Y4Ni3Ir [Pmm2] | r²SCAN | field gradient Vzz (Ir) 16.1 ×10²¹ V/m² | field gradient's asymmetry (Ir) 0.13 | quadrupole coupling size (Ir) 318 MHz | highest NQR line (Ir) 159 MHz
Ba2ZnN2 [I4/mmm], Pm on Ba's site, in the growth that favours it most | r2SCAN with HSE06 band edges (remark: further charges may be stable) | formation energy with Fermi level in mid gap 0.21 eV
ScIrGa5 [P4/mmm] | r²SCAN | field gradient Vzz (Ir) 6.17 ×10²¹ V/m² | field gradient's asymmetry (Ir) 0.00
AgAu4Zn3 [P4/mmm], 197Au Mössbauer effect | r²SCAN | quadrupole splitting (Au) 0.70 mm/s | field gradient Vzz (Au) 5.99 ×10²¹ V/m² | field gradient's asymmetry (Au) 0.82
Ti6MnTe2 [P-62m] | r2SCAN+SOC | magnetic anisotropy constant -0.020 MJ/m³ | magnetic anisotropy energy -0.020 meV per magnetic atom
Be2(BO3)F [R-3c], temperature: 300 K | r²SCAN | median free path (heat carriers) 8.4 nm | median speed (heat carriers) 4.8 km/s | median lifetime (heat carriers) 1.8 ps
PbIrBr6 [C2/m], 193Ir Mössbauer effect | r2SCAN+rVV10 | quadrupole splitting (Ir) 2.66 mm/s | field gradient Vzz (Ir) 16.6 ×10²¹ V/m² | field gradient's asymmetry (Ir) 0.51
Cs2PdPo2 [Immm] | r2SCAN shifted to the HSE06 gap+SOC | direct absorption at 589 nm 32 per μm
Mg2Mn3ScS8 [C2/m], neutral manganese monovacancy, 2a site (0, 0, 0), Mn-rich conditions | r²SCAN | unrelaxed formation energy 5.08 eV
NbV2Ir [Ama2] | r²SCAN | field gradient Vzz (Ir) -1.35 ×10²¹ V/m² | field gradient's asymmetry (Ir) 0.03
F-43m CuBr(100) on F-43m GaAs(100), fit 2 | r2SCAN+rVV10 with HSE06 band edges (remark: not checked against measurements) | valence offset (film less substrate) -0.06 eV [experiment: the interface of GaAs with CuBr: valence band offset = 0.85 eV (GaAs's edge is the higher, photoemission)]
nevskite (BiSe) [P-3m1] | HSE06+SOC | undoped conductivity over relaxation time (c, 300 K) 1.2 ×10¹⁸ per Ω m s | undoped conductivity over relaxation time (c, 600 K) 1.5 ×10¹⁸ per Ω m s | undoped conductivity over relaxation time (c, 900 K) 2.9 ×10¹⁸ per Ω m s
LaCrC [P4/nmm] | r2SCAN+SOC | magnetic anisotropy constant 0.064 MJ/m³ | magnetic anisotropy energy 0.021 meV per magnetic atom
Pd4Pt5 [Immm] | r2SCAN+SOC | magnetic anisotropy constant 0.90 MJ/m³ | magnetic anisotropy energy 0.085 meV per magnetic atom | magnetic anisotropy field 9.0 T | magnetic hardness parameter 4.22 | bound on the energy product 13 kJ/m³
WTcTe4 [P1] | r2SCAN+rVV10 | volume 26.0 Å³ per atom
Ni3RhIr2 [Fddd], 193Ir Mössbauer spectrum | r²SCAN | quadrupole splitting (Ir) 0.11 mm/s | field gradient Vzz (Ir) 0.63 ×10²¹ V/m² | field gradient's asymmetry (Ir) 0.97
As2SO6 [P2_12_12] | r2SCAN+rVV10 | rms displacement at 298 K (As, a) 0.122 Å | rms displacement at 298 K (As, b) 0.125 Å | rms displacement at 298 K (As, c) 0.120 Å | rms displacement at 298 K (S, a) 0.143 Å | rms displacement at 298 K (S, b) 0.101 Å | rms displacement at 298 K (S, c) 0.136 Å
ZnSnO2 [C2/m], conduction-band electrons | HSE06+SOC | Seebeck coefficient at 300 K (doping 1e+21 per cm³) -26 μV/K
TaMn3Rh4 [P4/mmm] | r2SCAN+SOC | magnetic anisotropy constant 0.23 MJ/m³ | magnetic anisotropy energy 0.056 meV per magnetic atom | magnetic anisotropy field 0.41 T | magnetic hardness parameter 0.38 | bound on the energy product 329 kJ/m³
MnPdAu2 [P4/mmm] | r²SCAN | field gradient Vzz (Au) -11.4 ×10²¹ V/m² | field gradient's asymmetry (Au) 0.00 | quadrupole coupling size (Au) 151 MHz | highest NQR line (Au) 75.6 MHz
In3GaP4 [P-43m], interstitial In | HSE | transition level above valence band (+3/+2) 0.41 eV | transition level below conduction band (+3/+2) 1.16 eV | transition level above valence band (+2/+1) 0.68 eV | transition level below conduction band (+2/+1) 0.89 eV
Sr2ZnN2(001) grown on PbSe(100) | r2SCAN+rVV10 with HSE06 band edges (remark: this method missed its lab check) | valence offset (film less substrate) 0.13 eV | conduction offset (film less substrate) 1.60 eV
CsMnP [P4/nmm] | r2SCAN+SOC | orbital moments (spins along c, Mn) 0.007 μB | orbital moments (spins along a, Mn) 0.006 μB
V6Ru5Ir [P2/m], 193Ir Mössbauer effect | r²SCAN | quadrupole splitting (Ir) 1.02 mm/s | field gradient Vzz (Ir) 5.75 ×10²¹ V/m² | field gradient's asymmetry (Ir) 0.99